Simulation summary

Task: estimate the r2SCAN result for Pt₆CoNiGe₄Si₄ [Cm] (remark: doubtful: it includes the strain energy of another functional's geometry).
Answer: excess enthalpy over a mechanical mixture of Pm Pt₃NiGe₂Si₂ and Pm Pt₃CoGe₂Si₂ -1.430 meV atom⁻¹